Simulation summary

| Crystal | Symmetry | Theory | Result |
|---|---|---|---|
| yttrium sesquisulfide (Y2S3) | No. 167 | r²SCAN | isochoric thermal pressure coefficient γV at 300 K from r²SCAN 1.45 MPa/K |
| barium fluorogermanate (BaGeF6) | No. 166 | r²SCAN | isochoric thermal pressure coefficient γV at 300 K from r²SCAN 3.40 MPa/K |
| magnesium thioaluminate (MgAl2S4) | No. 82 | r²SCAN | isochoric thermal pressure coefficient γV at 300 K from r²SCAN 0.81 MPa/K; thermoelastic relaxation strength at 300 K (r2SCAN) 2.88 parts per thousand |
| wurtzite boron monophosphide | No. 186 | r²SCAN | isochoric thermal pressure coefficient γV at 300 K from r²SCAN 1.51 MPa/K |